Calculated properties

1. EuAl3AmO7 (Cmm2): r2SCAN europium 5d occupation number per atom 0.9, barycentre of the filled part of the Eu 5d band referenced to the Fermi energy -5.20 eV, europium 4f occupation number per atom 6.7, barycentre of the filled part of the Eu 4f band referenced to the Fermi energy -0.50 eV, aluminum 3p occupation number per atom 0.7, barycentre of the filled part of the Al 3p band referenced to the Fermi energy -6.15 eV
2. MgAu₂In₂ (Pmmn, no. 59): r2SCAN Drude plasma frequency 6.77 eV, rms electron group velocity at EF 11.7 ×10⁵ m/s, figure of merit ρ0λ 13.2 ×10⁻¹⁶ Ω m², ωp,min 5.15 eV, largest principal plasma frequency 7.70 eV, ρλ product along the best axis 10.4 ×10⁻¹⁶ Ω m²
3. CsNiRuCl₆ (P312, no. 149): r2SCAN+U+rVV10 splitting between the top valence band and the next same-spin band 0.00 eV
4. Ba2IrF8 (C2/m): r2SCAN Ba-site Vzz 13.5 ×10²¹ V/m², EFG asymmetry parameter η at the Ba site 0.13, absolute value of eQV_zz/h at the barium nucleus 77.2 MHz, highest zero-field quadrupole resonance frequency of the Ba nuclei 38.7 MHz
5. SrCrNiAs2 (I-4m2): r2SCAN shear modulus G 35.9 GPa, modulus of elasticity 91.6 GPa, Poisson ratio (ν) 0.27, density 5.89 g cm⁻³, inverse volume compressibility 66.9 GPa, AU 0.49
6. B-type Lu₂Si₂O₇: r2SCAN effective mass of electrons 0.49 m_e
7. Ca2Ni3Pt (R-3m): r2SCAN atomisation energy per atom including spin-orbit effects 4.24 eV per atom
8. Sm₂Zn(SO₄)₂(TeO₃)₂ (P-1, no. 2): r2SCAN Zn-site Vzz 4.44 ×10²¹ V/m², EFG asymmetry parameter η at the Zn site 0.99, absolute value of eQV_zz/h at the zinc nucleus 13.1 MHz, highest zero-field quadrupole resonance frequency of the Zn nuclei 3.47 MHz, Te-site Vzz -49.0 ×10²¹ V/m², EFG asymmetry parameter η at the Te site 0.15